Calculated properties

According to r2SCAN+D3(BJ), Mo2S3Se (P21/m) has an average layer spacing d_avg of 6.275 Å.